According to HSEsol, Ag6AuSc5(SeO4)12 (space group C2/m) has a calculated bandgap energy of 2.1 eV. At the TASK level, LiBaGa3N4 (space group P42/m) shows a calculated bandgap energy of 3.0 eV.